DFT results

TlAgI2 (I4/mcm, no. 140), electrons; r²SCAN + spin-orbit coupling; peak τ-scaled power factor σS²/τ at room temperature 3.2 ×10¹⁰ W/(m K² s); peak τ-scaled power factor σS²/τ at 600 K 9.2 ×10¹⁰ W/(m K² s); peak τ-scaled power factor σS²/τ at 900 K 17 ×10¹⁰ W/(m K² s)
TiVO4 (Cm); r²SCAN+U; nearest-neighbour V–O distance 1.73 Å; nearest-neighbour Ti–O distance 1.90 Å
stillwellite-type barium borophosphate; r2SCAN meta-GGA; electronic part of the relative permittivity (εel) 2.76; lattice contribution to the permittivity ε_latt 5.05; refractive index (RI) 1.66; birefringence Δn 0.029; below-gap reflectance 0.062; electronic contribution to the polarizability 9.09 Å³ per formula unit
BaLa2Se4 (I-42d, no. 122), temperature: 300 K; r²SCAN+rVV10; cubic force at classical thermal amplitudes (% of harmonic) 16; percentage of the inverse lifetime of heat-carrying phonons due to four-phonon collisions 6; percentage of lattice thermal conductivity from wave-like tunnelling 14